Simulation summary

rev-vdW-DF2 run on loss of one H atom from adsorbed CH3CH2CH2CH to the Ru(10-15) surface, leaving CH3CH2CH2C* and H* (remark: this method missed its lab check) finished: forward activation barrier from the adsorbed reactant = 0.08 eV
optB88-vdW//rev-vdW-DF2 run on reaction Mo(acac)* → Mo(CH3C(O)CHC(CH2)O)* + H* on Mo(321), acac: acetylacetonate (remark: the same calculation in rev-vdW-DF2 missed its lab check) finished: forward activation barrier from the adsorbed reactant = 0.57 eV
optB88-vdW//rev-vdW-DF2 run on loss of one H atom from adsorbed CH2NC(CH3)NC to the Ir(111) surface, leaving CHNC(CH3)NC* and H* (remark: the same calculation in rev-vdW-DF2 missed its lab check) finished: forward activation barrier from the adsorbed reactant = 0.58 eV